Crystal	Symmetry	measured	Theory	Remark	Enthalpy of formation [eV atom⁻¹]
Y2WO6	C2/m	Y2WO6 (P2/c): formation enthalpy = -3.373 eV/atom	DFT (r2SCAN)	doubtful: it includes the strain energy of another functional's geometry	-3.27
Zr$_{3}$MnO	#63	-	DFT-LDA	doubtful: it includes the strain energy of another functional's geometry	-1.37
Ir$_{3}$MoHf$_{4}$	#139	-	DFT (r2SCAN)	-	-0.87
WSnS$_{4}$	#160	-	r2SCAN+rVV10	-	-0.64
CoSr$_{2}$B$_{2}$O$_{6}$	#12	-	DFT (PBEsol)	-	-2.45
In$_{2}$AgAu$_{2}$Pd$_{3}$	#160	-	DFT (r2SCAN)	-	-0.35
VY$_{3}$O$_{6}$	#146	-	DFT (r2SCAN)	-	-3.46
SnSe	#216	SnSe (Pnma): formation enthalpy = -21.7 kcal/mol (298 K, hot-zone calorimetry)	DFT-LDA	-	-0.07
CaAl2O4	P21/m	CaAl2O4 (P21/c): formation enthalpy = -2323 kJ/mol (298 K)	SevenNet-l3i5+D3(BJ) (machine-learned potential)	-	-3.14
In8Ga3	C2/m	-	DFT (r2SCAN)	doubtful: the k-mesh, or the interpolation on it, may be too coarse	0.06
TaZrSr$_{2}$O$_{6}$	#87	-	DFT (r2SCAN)	-	-3.35
Rh$_{4}$SrP$_{3}$	#123	-	SCAN	doubtful: it includes the strain energy of another functional's geometry	-0.98
eta-Sn$_{4}$Au	#68	Sn4Au (phase not stated): formation enthalpy = -9.25 kcal/mol (298.15 K)	DFT (r2SCAN)	-	0.03
NiAg$_{2}$Co$_{2}$	#107	-	hybrid DFT (HSE06)	doubtful: it includes the strain energy of another functional's geometry	0.12
Al$_{2}$AgNi	#44	-	DFT (PBEsol)	-	-0.23
orthorhombic RuF2I2	Cmmm, orthorhombic	-	DFT-LDA	doubtful: it includes the strain energy of another functional's geometry	-1.21
WCu$_{5}$Si$_{4}$	#123	-	DFT (r2SCAN)	-	0.35
CdGeO$_{3}$	#167	-	r2SCAN+D3(BJ)	doubtful: it includes the strain energy of another functional's geometry	-1.60
CuYS$_{2}$	#12	-	hybrid DFT (HSE06)	-	-1.62
CaIn2SrCl6	R3	-	DFT-LDA	doubtful: it includes the strain energy of another functional's geometry	-1.88
PdPtSi2S6	Cm	-	r2SCAN+rVV10	-	-0.69
SbAl$_{2}$NAs$_{2}$	#44	-	DFT (r2SCAN)	-	-0.17
C$_{5}$FeS$_{5}$	#15	-	MS-PBEl	doubtful: it includes the strain energy of another functional's geometry	0.68
inverse Heusler CoMn$_{2}$Si	#216	-	WC	-	-0.39